Calculated properties

* NaLaPb2O6 (No. 123): DFT (PBEsol) lowest optical phonon at the zone centre (negative if imaginary) -136.3 cm⁻¹
* delafossite CuInO2, ε_biax = -1% in the (10-10) plane: DFT (PBEsol) lowest optical phonon at the zone centre (negative if imaginary) 122.4 cm⁻¹
* Sr2HfSnO6 (No. 225): SevenNet-0 (machine-learned potential) lowest optical phonon at the zone centre (negative if imaginary) -150.3 cm⁻¹
* Cu2HgHfS4 (No. 121): DFT (PBE) lowest optical phonon at the zone centre (negative if imaginary) 39.42 cm⁻¹
* 4H-Ge, (0001) in-plane biaxial strain of +2.4%, no out-of-plane cell relaxation: GFN1-xTB (tight binding) lowest optical phonon at the zone centre (negative if imaginary) 42.72 cm⁻¹
* MgCd3Hg3Te7 (No. 160): PET-OMat-S (machine-learned potential) lowest optical phonon at the zone centre (negative if imaginary) 14.36 cm⁻¹
* β-AgAlO2, (010) in-plane biaxial strain of +2.4%, no out-of-plane cell relaxation: DFT (PBEsol) lowest optical phonon at the zone centre (negative if imaginary) 41.21 cm⁻¹
* hcp Y, uniaxial strain ∥ [11-20]: -1.5%: DFT (PBEsol) lowest optical phonon at the zone centre (negative if imaginary) 87.45 cm⁻¹